## cubic Fr₂NaCaF₆ (Fm3̄m, no. 225)
DFT-r2SCAN results
net magnetic moment: 0.10 μB per atom

## orthorhombic Mg₂PdO₄ (Imma, no. 74)
r²SCAN shifted to the HSE06 gap results
calculated onset above band gap: 0.69 eV
onset of direct absorption at 10 per μm: 3.66 eV
direct absorption at 589 nm: 0.00 per μm
efficiency of an ideal solar cell 0.5 μm thick by direct absorption: 2.9 %

## La8IrAl2 (C2/m)
DFT-r2SCAN results
formation energy: -0.35 eV per atom

## monoclinic Pb₂CdUO₆ (P2₁/c, no. 14)
DFT-r2SCAN results
distance to the next valence band: 0.00 eV

## monoclinic Rb₂Al₂Sb₃ (C2/m, no. 12)
r²SCAN+rVV10 results
mean Bader basin volume (Rb): 29.6 Å³
mean Bader basin volume (Al): 12.2 Å³
mean Bader basin volume (Sb): 51.1 Å³

## tetragonal Y₂Pt₃InGa₄ (P4̄m2, no. 115)
DFT-r2SCAN results
field gradient Vzz (Y): 5.63 ×10²¹ V/m²
field gradient's asymmetry (Y): 0.02
field gradient Vzz (In): -3.74 ×10²¹ V/m²
field gradient's asymmetry (In): 0.00
quadrupole coupling size (In): 69.7 MHz
highest NQR line (In): 11.6 MHz

## monoclinic Cs₃LaPu₂Se₆ (C2/m, no. 12)
r²SCAN+rVV10 results
mean Bader basin volume (Cs): 38.4 Å³
mean Bader basin volume (La): 22.4 Å³
mean Bader basin volume (Pu): 22.2 Å³
mean Bader basin volume (Se): 38.4 Å³

## orthorhombic BaCoO₂Cl (Cmcm, no. 63)
r²SCAN+U results
field gradient Vzz (Cl): 0.27 ×10²¹ V/m²
field gradient's asymmetry (Cl): 0.83
quadrupole coupling size (Cl): 0.536 MHz
highest NQR line (Cl): 0.297 MHz

## monoclinic NiC₂N₂H₄S₄ (P2₁/c, no. 14)
r²SCAN+rVV10 results
mean Bader charge (Ni): 0.58 e
mean Bader charge (C): 0.21 e
mean Bader charge (N): -1.31 e
mean Bader charge (H): 0.47 e
mean Bader charge (S): -0.07 e

## monoclinic Ba₃Er₂Cu₂PtO₁₀ (C2/m, no. 12)
r²SCAN+U results
field gradient Vzz (Cu): -8.67 ×10²¹ V/m²
field gradient's asymmetry (Cu): 0.23
quadrupole coupling size (Cu): 46.1 MHz
highest NQR line (Cu): 23.3 MHz

## tetragonal Rb₂ReI₂Br₄ (I4/m, no. 87)
r²SCAN+rVV10 results
sizes of spin moments (with spin-orbit coupling, Re): 1.92 μB

## tetragonal ScMg₂ (I4/mmm, no. 139)
DFT-r2SCAN results
quadrupole coupling size (Mg): 1.12 MHz
highest NQR line (Mg): 0.337 MHz